First-principles data

[r²SCAN] P at the Σ3 (111)[1-10] symmetric tilt grain boundary of bcc W, one solute atom per 0.70 nm² (remark: not checked against measurements): free-surface segregation energy from a substitutional site in bulk W (negative if bound) (solute at its most stable site on either fracture surface) = -3.76 eV
[r²SCAN] Si-segregated W(001)/TiN(001) coincidence interface, one solute atom per 0.80 nm², matched at 8:9 surface cells, rotated by 45°, TiN strained by -0.2% and -0.2% (remark: not checked against measurements; an idealized interface, with no sites tried inside the TiN): free-surface segregation energy from a substitutional site in bulk W (negative if bound) (solute on the TiN fracture surface) = 0.33 eV